* HF-treated Si(110) (starting termination of one H per top Si, uptake of 2.4 HF per nm²), recoil ejection of SiF3 from the surface, 1.25 nm² cell, 0 K, initial velocity along the outward normal given to the whole SiF₃ unit, which is anchored by 1 Si-Si bond and whose Si sits 0.95 Å below the top atom: r²SCAN+rVV10 on r²SCAN geometries (remark: the same calculation in r2SCAN missed its lab check on differences between elements' cohesive energies) frozen-atom removal energy (to take neutral SiF3 far away with every atom frozen) 3.28 eV